Ni2CoSc3 [P4/mmm] | GGA-PBEsol | density 5.739 g/cm³ | mean distance to the nearest neighbour 2.683 Å | lattice constant a 3.106 Å | lattice constant c 9.332 Å | mean distance from the Ni site to its 14 nearest neighbours 2.874 Å
In3GaN4 [P-43m] | r²SCAN | density 6.756 g/cm³ | mean distance to the nearest neighbour 2.044 Å | lattice constant a 4.871 Å | mean distance from the Ga site to its 4 nearest neighbours 1.977 Å
MgGa2GeO6 [R3] | r²SCAN | density 5.725 g/cm³ | mean distance to the nearest neighbour 1.907 Å | lattice constant a 4.976 Å | lattice constant c 13.49 Å | mean distance from the Ge site to its 6 nearest neighbours 1.906 Å
BiNa2Rb [Fm-3m] | HSE | density 4.381 g/cm³ | mean distance to the nearest neighbour 3.473 Å | lattice constant a 5.672 Å | lattice constant c 13.89 Å | mean distance from the Bi site to its 6 nearest neighbours 3.473 Å
BaSiS3 [C2/m] | r²SCAN | density 3.416 g/cm³ | mean distance to the nearest neighbour 2.330 Å | lattice constant a 11.01 Å | lattice constant b 9.010 Å | lattice constant c 5.132 Å | β of the conventional cell 92.38 °
VTiHf2N [P4/mmm] | GGA-PBEsol | density 10.08 g/cm³ | mean distance to the nearest neighbour 2.275 Å | lattice constant a 4.396 Å | lattice constant c 4.006 Å | mean distance from the V site to its 12 nearest neighbours 3.019 Å
ScLiSeTe [R3m] | r²SCAN | density 4.613 g/cm³ | mean distance to the nearest neighbour 2.795 Å | lattice constant a 4.003 Å | lattice constant c 20.12 Å | mean distance from the Li site to its 6 nearest neighbours 2.890 Å
Ni2As [P4/nmm] | r²SCAN | density 8.610 g/cm³ | mean distance to the nearest neighbour 2.319 Å | lattice constant a 3.578 Å | lattice constant c 5.795 Å | mean distance from the Ni site to its first shell of neighbours 2.535 Å